Calculated properties

[r²SCAN+D3(BJ)] 1T-ZrTe2 (space group P-3m1): electronic density of states near the Fermi level (within about 0.2 eV) = 0.227 states/eV per atom, average electron speed at the Fermi level = 3.912 10⁵ m/s
[AM05] intermetallic Mo3Co3Ni2 (space group No. 25), fixed Mo3Co3Pt2 cell: electronic density of states near the Fermi level (within about 0.2 eV) = 1.142 states/eV per atom, spin polarization around the Fermi energy = -30.75 %, maximum local spin moment = 1.668 μ_B
[DFT (PBEsol)] Pd2Pb3 (space group P63/mmc): electronic density of states near the Fermi level (within about 0.2 eV) = 0.388 states/eV per atom, polycrystalline shear modulus in the Voigt-Reuss-Hill approximation = 22.69 GPa, Hill Young's modulus EH = 62.36 GPa, second-order elastic constant C11 = 103.7 GPa, second-order elastic constant C12 = 68.78 GPa, second-order elastic constant C13 = 71.12 GPa
[OFR2] TiGa7 (space group Fm-3m), on the lattice of TiAl7: electronic density of states near the Fermi level (within about 0.2 eV) = 0.501 states/eV per atom
[rMS-RPBEl] B35 FeGe, +1.6% [11-20] uniaxial strain: electronic density of states near the Fermi level (within about 0.2 eV) = 0.655 states/eV per atom, spin polarization around the Fermi energy = -40.03 %, maximum local spin moment = 1.588 μ_B; vs measured: unstrained FeGe (hexagonal, P6/mmm): ordered moment 1.67 μB (for Fe, 4.2 K)
[DFT-LDA] Ge2SnTe4 (space group C2/m), -1.6% biaxial strain in the (001) plane: electronic density of states near the Fermi level (within about 0.2 eV) = 0.411 states/eV per atom
[HSE06 hybrid DFT] intermetallic SrLaRu2Pb2 (space group No. 99), fixed SrLaRu2Ge2 cell: electronic density of states near the Fermi level (within about 0.2 eV) = 0.658 states/eV per atom
[r²SCAN+rVV10] intermetallic Nb5Ni2 (space group No. 139), at a pressure of 4 GPa: electronic density of states near the Fermi level (within about 0.2 eV) = 0.954 states/eV per atom
[HSE06 hybrid DFT] NaCl-type ScP: electronic density of states near the Fermi level (within about 0.2 eV) = 0.081 states/eV per atom
[optB88-vdW+SOC] yttrium manganese nickel antimonide Y2MnNi4Sb3 (space group No. 115): electronic density of states near the Fermi level (within about 0.2 eV) = 0.627 states/eV per atom, maximum local spin moment = 3.322 μ_B, max. abs. orbital moment on a single atom = 0.028 μ_B
[r2SCAN meta-GGA] β-Sn (space group I41/amd), +2.4% uniaxial strain along [001]: electronic density of states near the Fermi level (within about 0.2 eV) = 0.446 states/eV per atom, average electron speed at the Fermi level = 12.86 10⁵ m/s, longitudinal stress in uniaxial tension (+) or compression (−) = 1.499 GPa
[DFT (PBEsol)] AlB2N2Sb (space group No. 156): electronic density of states near the Fermi level (within about 0.2 eV) = 0.179 states/eV per atom
[DFT-LDA] intermetallic Ti4MnCu (space group No. 123): electronic density of states near the Fermi level (within about 0.2 eV) = 1.346 states/eV per atom
[HSE06 hybrid DFT] intermetallic MgCuAgZn6 (space group No. 8), -0.75% biaxial strain parallel to (010): electronic density of states near the Fermi level (within about 0.2 eV) = 0.202 states/eV per atom
[HSE06 hybrid DFT] Ni2Lu Laves phase (space group No. 227): electronic density of states near the Fermi level (within about 0.2 eV) = 0.421 states/eV per atom, polycrystalline shear modulus in the Voigt-Reuss-Hill approximation = 45.56 GPa, Hill Young's modulus EH = 122.6 GPa, second-order elastic constant C11 = 172.1 GPa, second-order elastic constant C12 = 112.3 GPa, second-order elastic constant C44 = 60.47 GPa
[MS-PBEl] intermetallic HfPd2In (space group No. 123): electronic density of states near the Fermi level (within about 0.2 eV) = 0.478 states/eV per atom, average electron speed at the Fermi level = 4.350 10⁵ m/s